1. hexagonal CsRbPt(112̄3) surface (space group #194): r2SCAN+rVV10 (remark: perhaps lowered by a distortion) surface energy σ 0.4 J m⁻²
2. orthorhombic Mg₅Zn₂O₇(100) surface (space group #36): r²SCAN surface energy σ 1.4 J m⁻²
3. orthorhombic KThCuPo₃(041) surface (space group #63): r2SCAN+rVV10 (remark: may be polar) surface energy σ 0.4 J m⁻²
4. monoclinic GdCuHg₇Zn₇Se₈S₈(311̄) surface (space group #8): r2SCAN+rVV10 surface energy σ 0.5 J m⁻²
5. orthorhombic RbLiCuAlSnS₅(201) surface (space group #17): r²SCAN surface energy σ 0.5 J m⁻²
6. monoclinic Rb₂PdGeO₄(001) surface (space group #4): r²SCAN surface energy σ 0.3 J m⁻²
7. cubic Mg₆TiO₈(311) surface (space group #225): r²SCAN (remark: may be polar) surface energy σ 2.0 J m⁻²
8. monoclinic CdAl₁₂Sn₅O₂₄(010) surface (space group #6): r²SCAN (remark: perhaps lowered by a distortion) surface energy σ 1.0 J m⁻²
9. monoclinic LaCoAl(201) surface (space group #12), no spin: PBEsol surface energy σ 1.2 J m⁻²
10. tetragonal Li₂ZnSe₂(101) surface (space group #115): r2SCAN+rVV10 surface energy σ 0.6 J m⁻²
11. rhombohedral Ba₂Pd₆Si(0001) surface (space group #166): r²SCAN surface energy σ 0.9 J m⁻²
12. TaNbO5 (space group Cc), (11-1) surface: r2SCAN+rVV10 surface energy σ 1.3 J m⁻²
13. YRhGeO5 (space group Pbam), (101) surface: r²SCAN surface energy σ 1.6 J m⁻²
14. MoN2 (space group P63/mmc), (10-13) surface: r2SCAN+rVV10 surface energy σ 3.0 J m⁻²
15. Cd3GeTe4 (space group P-43m), (331) surface: r²SCAN (remark: may be polar) surface energy σ 0.2 J m⁻²
16. orthorhombic LaY₂W₂N₇(100) surface (space group #36): r²SCAN surface energy σ 1.4 J m⁻²
17. tetragonal Pd₂Cu₈AgAu₁₃(101) surface (space group #99): r²SCAN surface energy σ 1.2 J m⁻²
18. orthorhombic TiVO₄(100) surface (space group #28): r²SCAN surface energy σ 0.6 J m⁻²
19. orthorhombic CsGdZnSe₃(010) surface (space group #63): r2SCAN+rVV10 surface energy σ 0.4 J m⁻²
20. CdAlSbS (space group R3m), (01-15) surface: r2SCAN+rVV10 (remark: may be polar) surface energy σ 0.8 J m⁻²
21. monoclinic Ti₂Mo₂N₅(010) surface (space group #12): r²SCAN surface energy σ 1.3 J m⁻²
22. monoclinic B₂₃C₁₈N₂₃(101̄) surface (space group #8): r²SCAN surface energy σ 0.6 J m⁻²
23. tetragonal Ta₅W₂C₅(001) surface (space group #139): r²SCAN surface energy σ 1.8 J m⁻²
24. CaNiGe3 (space group I4mm), (110) surface, no spin: r²SCAN surface energy σ 0.9 J m⁻²